First-principles data

r²SCAN predicts that the (001) surface plane of SrLaMnSbO6 in No. 7 (remark: may be polar) has a surface energy γ of 1.3 J/m2.
r²SCAN+rVV10 gives the (0001) surface plane of Sb2TeSe2 in No. 166 a surface energy γ of 0.2 J/m2.
r²SCAN gives the (0001) surface plane of CaZn2N2 in No. 164 a surface energy γ of 0.9 J/m2.
r²SCAN+rVV10 predicts that the (111) surface plane of Ag2CdSnSe3S in No. 8 has a surface energy γ of 0.5 J/m2.
r²SCAN predicts that the (310) surface plane of Dy2O2(SO4) in No. 15 has a surface energy γ of 0.8 J/m2.
r²SCAN gives the (011) surface plane of Hf4O in No. 64 a surface energy γ of 2.2 J/m2.
r²SCAN predicts that the (110) surface plane of AgBS2 in No. 122 has a surface energy γ of 0.2 J/m2.
r²SCAN predicts that the (114) surface plane of Be2SnSiP4 in No. 82 (remark: may be polar) has a surface energy γ of 1.2 J/m2.
r²SCAN gives the (321) surface plane of Sc4Os7Ge6 in No. 229 a surface energy γ of 1.9 J/m2.
r²SCAN gives the (111) surface of VO(AsO4) in Cc a surface energy γ of 0.6 J/m2.
r²SCAN gives the (10-10) surface plane of LaNi5In in No. 194 a surface energy γ of 1.5 J/m2.
r²SCAN gives the (001) surface plane of Pd5CdP in No. 123 a surface energy γ of 1.4 J/m2.